With LDA on r2SCAN+rVV10 geometries, we obtain for an unsupported 4-cation-layer (001) slab cleaved from ferroelectric o-ZrO$_{2}$ (Pca21) (c as the polar axis, 1×2 slab, 1 O²⁻ removed from the negative side and placed on the positive side in each 53 Å² cell) (remark: not checked against measurements; it may have no barrier to the lower form; rough, as the bare film leaves this phase; only metastable) an energy change from the bare film (per pair of charges put on the faces, negative if favorable) of 1.779 eV.
Calculations on a free-standing Hf$_{0.5}$Zr$_{0.5}$O$_{2}$ slab (parent phase: tetragonal P42/nmc, orientation: (110), cation layers: 4) (hkl relative to a 3.6 Å × 3.6 Å × 5.2 Å cell, alternating Hf and Zr cation planes, each surface covered with 2 H$_{2}$O per 26 Å² cell) with one-shot HSE06 on r2SCAN+rVV10 orbitals and geometries (remark: the same calculation in r2SCAN+rVV10 missed its lab check; the bare film was held to its symmetry) yield an energy change from the bare film (per H2O taken up, negative if favorable) of -1.760 eV.
With r2SCAN+rVV10, we obtain for a free-standing HfO$_{2}$ slab (parent phase: tetragonal P42/nmc, orientation: (110), cation layers: 6) (each surface loses 1 O per 26 Å² cell and gains 2 F per O lost, hkl referred to a 3.6 × 3.6 × 5.2 Å cell) (remark: not checked against measurements; it may have no barrier to the lower form; the bare film was held to its symmetry; only metastable) an energy change from the bare film (per O replaced by 2 F, taking up HF and giving off H2O, negative if favorable) of -2.821 eV and a change in ionisation energy from the bare film (from the bulk band edge, mean of both faces) of 0.34 eV.